## TiSi2O6 (space group C2)
r2SCAN results
formation energy per atom: -3.07 eV/atom

## AgCuAl2Te2Se2 (space group C2)
r2SCAN+rVV10 results
formation energy per atom: -0.53 eV/atom

## AuRu11O48 (space group P1)
r2SCAN+rVV10 results
formation energy per atom: -0.53 eV/atom

## SrAl2SiO3N2 (space group P212121)
HSE06 results
formation energy per atom: -2.41 eV/atom